IrCoCuO6 [#2]; r²SCAN+U; N_3d(E_F) of Cu in states/(eV·Cu atom) 0.15; N_3d(E_F) of Co in states/(eV·Co atom) 0.38; N_5d(E_F) of Ir in states/(eV·Ir atom) 1.13; N_2p(E_F) of O in states/(eV·O atom) 0.37